orthorhombic Ga₂Co(001) surface in Cmcm, #63, film thickness 12.1 Å by DFT (LDA) → work function Φ 4.5 eV